Computed values

According to DFT (PBEsol), the band of the Si-Cl stretch of Cl bonded to Si (one mode per cell) at the reacting site after the step SiH2Cl2(g) → SiH2Cl* + Cl* (at two bonded surface atoms (bare Ge and bare Ge)) on otherwise H-covered Si(110) (1.3 nm² cell) (remark: not checked against measurements; the product may have lower forms; rough, from few k-points) has an infrared intensity per cell, sum of the two in-plane polarizations of 31 km/mol.